Simulation summary

compound  space group  functional  remark  calculated band gap [eV]  observed
RbNa3Be4Cl12  R32  HSE  -  6.92  -
Ca2 Ir2 Mg3  C2/m, #12  r²SCAN  -  0.00  -
Cl6 Pd1 Ru1  C2/m, #12  r2SCAN+rVV10  -  0.65  -
Cd1 K1 Li1 Se2  P3m1, #156  r2SCAN+rVV10  -  1.59  -
O9 Ru2 Sr3 Zn1  P-3m1, #164  HSE  -  2.63  -
O6 Te1 Ti1 Tl2  R3, #146  HSE  -  2.08  -
Ba2 La2 Mg1 O12 Ti3  P-3, #147  HSE  -  3.47  -
Ba1 Ge6 N8  Imm2, #44  HSE  -  4.19  -
Cd1 Cl4 Li2  Imma, #74  r²SCAN  -  4.39  -
Mn1 O4 P1  C2/c, #15  HSE  -  2.74  -
szaibelyite (Mg2[B2O4(OH)](OH))  -  HSE  -  7.49  -
wurtzite HgS  -  HSE  -  0.46  HgS (phase not stated): band gap = 2.0 eV (pigment vermilion)
O8 P2 Ra1 U1  C2/c, #15  HSE  -  3.36  -
CsPb2AlCl8  P-1  r2SCAN+rVV10  -  4.00  -
Ag1 Au15 Mg4  P4/mmm, #123  r²SCAN  -  0.00  -
Ga2 Te3  Cm, #8  HSE  -  0.00  Ga2 Te3 (sphalerite, F-43m): band gap = 1.35 eV (298 K)
Se6 Sn2 Te1  C2/m, #12  HSE  -  0.59  -
Ag2 Al1 Sr1  P6_3/mmc, #194  r²SCAN  -  0.00  -
Y3WO7  C2221  HSE  -  1.34  -
O5 Se2 Zn1  Pbcn, #60  HSE  -  4.41  -
Ce3 N8 Pm4 Y1  R-3m, #166  HSE  4f levels left out  0.00  -
Cs1 Ni1 S3 U1  Cmcm, #63  HSE  -  1.70  -
ZnPuO4  Pnc2  r2SCAN+U  -  1.07  -
Cl20 Cs3 Mn1 Zr7  R-3c, #167  HSE  -  1.99  -